We ran WC on ScTaN$_2$ (space group P6$_3$/mmc, #194) (+1.5% [11-20]/[0001] shear strain) and found that its density of states within about 0.2 eV of the Fermi energy is 0.017 states/eV per atom.

We ran DFT (PBE) on AuNiSnBi (space group P3m1, #156) and found that its density of states within about 0.2 eV of the Fermi energy is 0.517 states/eV per atom.

When ScAlN$_2$ (space group P4/mmm, #123) (9 GPa) is calculated with DFT (PBEsol), the V/N is 9.6 A^3/atom.

When Zr$_5$TiN$_6$ (space group Pmmm, #47) is calculated with DFT (PBE) (remark: doubtful: it includes the strain energy of another functional's geometry), the E$_f$ is -1.73 eV atom⁻¹.

When Be4ReGa (space group F-43m) is calculated with AM05, the density of states within about 0.2 eV of the Fermi energy is 0.536 states/eV per atom.

We ran DFT (PBE) on osbornite (TiN) (uniaxially strained by -2% along [001]) (remark: doubtful: it includes the strain energy of another functional's geometry) and found that its strain-induced change in total energy is 14.64 meV/atom.

We ran DFT (PBEsol) on HfZrN (space group Cmmm) (at 16 GPa) and found that its maximum distance from Zr to its first-shell neighbors is 2.201 Å and its relative volume change is -6.753 %.

We ran DFT (PBE) on Hf$_2$TiNbO$_8$ (space group P2/m, #10) and found that its maximum site-projected spin moment is 0.303 μB.

We ran PET-OMat-S (machine-learned potential) on HfZrSn$_2$O$_8$ (space group P422, #89) and found that its V/N is 11.5 A^3/atom.

We ran DFT (PBEsol) on Cu6Zn (space group R-3m) (+3% biaxial strain in the (0001) plane) and found that its ε$_⊥$ (normal to the (0001) plane) is -2.013 %.

When InAl2P3 (space group P3m1) is calculated with DFT (PBE) (remark: doubtful: it includes the strain energy of another functional's geometry), the E$_f$ is 0.10 eV atom⁻¹.

When Hf$_4$Co$_7$Ge$_6$ (space group Im-3m, #229) is calculated with DFT (r2SCAN), the V/N is 13.8 A^3/atom.